Calculated properties

HSE06 hybrid DFT run on 4H-SiC (P63mc, No. 186), Mg substitutional on Si complexed with a vanadium substitutional on Si, 4H polytype, charge -2, spin 1/2, on the quasi-cubic site of Si and the quasi-cubic site of Si, about C1 symmetry, nucleus: Si with 4 C at 1.82 to 1.90 Å, 3.05 Å from the atom with the most spin (remark: the isotropic part lacks core polarization) finished: isotropic ²⁹Si hyperfine coupling a = -28.6 MHz, axial ²⁹Si hyperfine coupling b (A∥ = a + 2b) = -1.37 MHz
HSE06 hybrid DFT run on Si-I, Pt on a lattice site complexed with a Li interstitial (Pt_Si–Li_i), charge -1, spin 1, about Cs symmetry, nucleus: Si with 1 Pt at 2.33 Å, 3 Si at 2.34 to 2.35 Å and 1 Li at 2.63 Å, 2.33 Å from the atom with the most spin (remark: the ground state is unsure; sensitive to the k-mesh; rough, as it's sensitive to the k-mesh; the isotropic part lacks core polarization) finished: isotropic ²⁹Si hyperfine coupling a = -7.23 MHz, axial ²⁹Si hyperfine coupling b (A∥ = a + 2b) = -5.46 MHz
r2SCAN on HSE06 geometries run on α-quartz SiO2 (P3221), Ga on Si's site next to S on O's site, charge +2, spin 1/2, about C1 symmetry, nucleus: Si with 3 O at 1.58 to 1.60 Å and 1 S at 2.35 Å, 2.35 Å from the atom with the most spin (remark: the isotropic part lacks core polarization) finished: isotropic ²⁹Si hyperfine coupling a = 23.8 MHz, axial ²⁹Si hyperfine coupling b (A∥ = a + 2b) = 1.03 MHz
HSE06 hybrid DFT run on zircon-type HfSiO4, vanadium substitutional on Hf, charge -1, spin 1, about Cs symmetry, nucleus: Si with 4 O at 1.62 to 1.63 Å, 2.85 Å from the atom with the most spin (remark: the isotropic part lacks core polarization) finished: isotropic ²⁹Si hyperfine coupling a = -0.92 MHz, axial ²⁹Si hyperfine coupling b (A∥ = a + 2b) = -0.67 MHz